First-principles data

| Formula | Theory | F–Si distance in the transition state, breaking bond [Å] | TS imaginary mode frequency with a frozen slab (absolute value) [1/cm] | Total net Bader charge of the adsorbed species in the TS geometry [e] | ZPE(TS) − ZPE(reactant state) [eV] |
|---|---|---|---|---|---|
| the reaction SiF* → F* + Si* on Si-terminated ZrSi2(021) (axes c < a < b) | rev-vdW-DF2 | 2.22 | 147 | -0.63 | -0.03 |